First-principles data

According to DFT-LDA, rhombohedral PbTl2Se2O8 (R-3m) has an orientationally averaged effective hole mass (harmonic average) of 2.653 m_0. According to DFT (PBEsol), K2LiSb (F-43m) has an orientationally averaged effective hole mass (harmonic average) of 0.368 m_0, a c11 of 30.35 GPa, a c12 of 13.33 GPa and a c44 of -2.91 GPa. At the SCAN+rVV10 level, monoclinic CsZnSbBr4Cl2 (C2) shows an orientationally averaged effective hole mass (harmonic average) of 4.447 m_0 and an excess enthalpy over a mechanical mixture of P312 CsZnSbCl6 and P312 CsZnSbBr6 of -2.999 meV atom⁻¹. At the v2-sregTM level, tetragonal AgZnSbO4 (I-4) (remark: doubtful) shows an orientationally averaged effective hole mass (harmonic average) of 3.506 m_0. At the AM05+U level, monoclinic Na2ZnSnSe3S (Cm) (remark: doubtful) shows an orientationally averaged effective hole mass (harmonic average) of 1.065 m_0. According to DFT (PBEsol), cubic Zn4Te3Se (P-43m) has an orientationally averaged effective hole mass (harmonic average) of 0.183 m_0, a polycrystalline shear modulus in the Voigt-Reuss-Hill approximation of 25.03 GPa, a modulus of elasticity (Hill average) of 64.92 GPa, a largest normal-mode wavenumber at the simulation cell's Brillouin-zone center of 190.3 cm^-1, an excess enthalpy over a mechanical mixture of F-43m ZnTe and F-43m ZnSe of 16.40 meV atom⁻¹ and a Poisson's ratio from the Hill-averaged bulk and shear moduli of 0.297. At the r2SCAN-L level, monoclinic MgCdZnSeS2 (C2) shows an orientationally averaged effective hole mass (harmonic average) of 0.505 m_0. At the AM05 level, cubic SrMgAlNbO6 (F-43m) (remark: doubtful) shows an orientationally averaged effective hole mass (harmonic average) of 1.277 m_0. At the DFT (r2SCAN) level, Ba2YAgO4 (P4/mmm) shows an orientationally averaged effective hole mass (harmonic average) of 0.876 m_0. At the DFT (PBEsol) level, orthorhombic Ba2CdS3 (Immm) (remark: doubtful) shows an orientationally averaged effective hole mass (harmonic average) of 0.806 m_0. According to DFT (r2SCAN), Cs2CdSeS (Ima2) has an orientationally averaged effective hole mass (harmonic average) of 1.810 m_0, a largest normal-mode wavenumber at the simulation cell's Brillouin-zone center of 247.3 cm^-1 and an excess enthalpy over a mechanical mixture of Ibam Cs2CdS2 and Ibam Cs2CdSe2 of 3.220 meV atom⁻¹. According to r2SCAN+rVV10, orthorhombic HfZr2Ru3Fe3Si3 (Imm2) has an orientationally averaged effective hole mass (harmonic average) of 0.274 m_0 and an excess enthalpy over a mechanical mixture of F-43m ZrRuFeSi and F-43m HfRuFeSi of -0.023 meV atom⁻¹. At the mBJ level, tetragonal YScAs2O8 (I-4m2) shows an orientationally averaged effective hole mass (harmonic average) of 3.422 m_0. At the WC level, cubic Cs3AgBr4 (Pm-3m) (remark: doubtful) shows an orientationally averaged effective hole mass (harmonic average) of 1.431 m_0. According to AM05, monoclinic HfSiGe2O8 (P2/m) has an orientationally averaged effective hole mass (harmonic average) of 1.653 m_0. At the rVV10 level, monoclinic LiScI4 (P2/m) (remark: doubtful) shows an orientationally averaged effective hole mass (harmonic average) of 0.682 m_0.